{"compound": "pre-reaction complex of the gas-phase protolysis Ta(NH2)3Br2 + NH3 → Ta(NH2)4Br + HBr", "system": "in the singlet electronic state", "method": "ωB97M-V//ωB97X-D3(BJ)", "remark": "not checked against measurements", "enthalpy at 298 K with respect to the infinitely separated reactants [kJ mol⁻¹]": -87.1}
{"compound": "GaN(10-10), with one OH on each top Ga and one H on each top N, after replacing 1.0 OH per nm² by F", "system": "0.99 nm² cell", "method": "r²SCAN+rVV10", "valence band edge of the top half of the slab, referenced to the vacuum level [eV]": -6.74, "LUMO level of the upper half of the slab relative to vacuum [eV]": -3.82}
{"compound": "α-cristobalite SiO2(101) with 4.9 single silanols per nm²", "system": "Cl atom (in Cl2Zr; bonded to Zr; one of 2 alike) of the adsorbed product of the step O-H* + O-ZrCl3* → (O)2ZrCl2* + HCl (earlier: ZrCl4 binds at O-H and loses Cl as HCl), coverage 0.61 per nm²", "method": "PBEsol ΔSCF on r²SCAN+rVV10 geometries", "remark": "its lab check passed, but had no case like this; the product may have lower forms", "Cl 2p3/2 core ionization energy (relative to the vacuum level of the surface with no adsorbate, calibrated using one experimental peak) [eV]": 204.98}
{"compound": "β-gallium(III) oxide", "system": "Ga-site As (As_{Ga}), charge +1, spin 1/2, on the Ga site with 4 O at a mean 1.84 Å, about Cs symmetry, nucleus: Ga with 6 O at 1.91 to 2.10 Å, 3.52 Å from the atom with the most spin, mean of 2 alike", "method": "DD-PBE0 on HSE06 geometries", "remark": "this charge is never the stable one", "C_Q(⁶⁹Ga) [MHz]": 12.4, "local spin population from Voronoi analysis [electrons]": 0.004}
{"compound": "initially clean Mo(110) surface with F at a coverage of 1.2 × 10¹⁴ cm⁻²", "system": "recoil ejection of F from the surface, topmost F, bonded to 3 Mo atoms of the slab, initial velocity along the outward normal, 0.84 nm² supercell, T = 0 K", "method": "PBEsol on r²SCAN geometries", "remark": "the same calculation in r2SCAN missed its lab check on differences between elements' cohesive energies", "single-point removal energy of neutral F with no geometry optimization [eV]": 5.51}
{"compound": "non-crystalline LaAlO3", "system": "reaction Al-O + H2O → Al-OH + H-O of one molecule with one Al-O bond, at one 1.75 Å bond picked as typical, with the attacked Al bonded to 4 O, and the leaving O to 2 Al and 2 La at angles of 85°, 121° and 126° to the bond, before the molecule comes", "method": "r²SCAN+rVV10", "remark": "a learned potential made the glass", "net Bader charge of the aluminum atom under attack [e]": 2.47, "Bader charge on the leaving O atom [e]": -1.63}
{"compound": "AlH3Cl* → AlH3* + Cl* on θ-CuAl2(101) (Al/Cu-terminated)", "method": "RPBE//rev-vdW-DF2", "remark": "this method puts whole depositions too far uphill", "reaction energy at infinite separation of the adsorbed species [eV]": -0.20}
{"compound": "α-aluminum oxide", "system": "complex formed by Al-site Ca and Al-site Hf (Ca_{Al}–Hf_{Al}), charge +2, spin 1, about C1 symmetry, nucleus: Al with 6 O at 1.79 to 2.20 Å, 2.2 Å from the atom with the most spin", "method": "DD-PBE0 on HSE06 geometries", "remark": "the isotropic part lacks core polarization", "²⁷Al isotropic hyperfine coupling constant [MHz]": -12.5, "²⁷Al dipolar hyperfine coupling b (A_∥ = a_iso + 2b) [MHz]": 0.30}
{"compound": "Ge(111) with a monolayer of H (one on each outermost Ge atom)", "system": "etch step (*Ge)SiH3 + HCl(g) → *GeH + SiH3Cl(g) (HCl breaking the last Si-Ge back bond), lateral cell size: 1.25 nm²", "method": "r²SCAN+rVV10", "remark": "this method missed its lab check on barriers", "E_a (from the adsorbed state) [eV]": 1.32, "energy of the transition state with respect to the infinitely separated reactants [eV]": 1.16, "energy barrier for the back reaction from the adsorbed product complex [eV]": 1.83, "overall activation energy (maximum energy rise from any state to any later state, desorption included) [eV]": 1.32}
{"compound": "4H-silicon carbide", "system": "complex formed by Si-site Be and C-site Cl (Be_{Si}–Cl_{C}), lowest formation energy configuration for each q", "method": "DD-r²SCAN", "remark": "not checked against measurements", "relaxation volume in charge state -1 with the Fermi level at the valence band maximum [Å³]": 9.4, "defect relaxation volume in charge state -1 at E_F = E_CBM [Å³]": 8.9, "biaxial strain coefficient of the formation energy ((001) plane, tensile strain positive) in charge state -1, Fermi energy at the valence-band maximum [meV/%]": -236, "strain derivative of the defect formation energy for uniaxial stress along [100] (tensile strain positive), charge state -1, E_F at the VBM, minimum over defect orientations [meV/%]": -113, "maximum strain derivative of the defect formation energy over orientations, uniaxial tension along [100], charge state -1, Fermi level at the VBM [meV/%]": -64}
{"compound": "hydroxylated m-HfO2(-111) with 2.3 terminal and 2.3 bridging OH per nm²", "system": "reaction O-H* + SiH3Me → O-SiH2Me* + H2 (first ligand exchange), computational cell spanning 1.31 nm^2", "method": "transition-state theory on r²SCAN+rVV10", "remark": "this method missed its lab check on barriers", "decadic logarithm of the unimolecular rate constant (s⁻¹) for reaction of the adsorbed complex at 300 °C": 6.1, "decadic logarithm of the unimolecular rate constant (s⁻¹) for reaction of the adsorbed complex at 400 °C": 7.1}
{"compound": "reaction Ru(Me-amd)2(CO)2* → Ru(Me-amd)2(CO)* + CO* on Ru(0001) precovered with 23.9 B per nm²", "system": "1.59 nm² cell, Me-amd: N,N'-dimethylacetamidinate", "method": "r²SCAN+rVV10//rev-vdW-DF2", "remark": "the same calculation in rev-vdW-DF2 missed its lab check on clean surfaces' barriers; the barrier may be too high, as the path starts above the reactants' lowest state; the surface itself rearranges; the search may have missed a lower arrangement of the layer; the clean surface was searched harder than the layer; it binds differently on the clean surface", "transition-state energy relative to that on the clean surface, both referenced to the gas phase [eV]": 5.27}